First-principles data

When an F atom (no bond to the surface; accepting an H bond from O) of reacted NF3 (split into FNO (with O from the slab, with no bond to the surface) and 2 × F (on Hf)) on (-111) face of monoclinic-phase HfO2 hydroxylated to 2.3 terminal and 2.3 bridging OH nm⁻² with 2.3 coadsorbed H2O nm⁻² (coverage 0.76 × 10¹⁴ cm⁻²) is calculated with r²SCAN ΔSCF on r²SCAN+rVV10 geometries (remark: its lab check passed, but had no case like this; other products may be lower; less sure, as electrons probably drifted into a level that the hole pulls down; a charge-transfer final state, so the main line may lie higher), the F 1s binding energy (referenced to the vacuum level of the adsorbate-free surface, calibrated to one measured line) is 688.59 eV.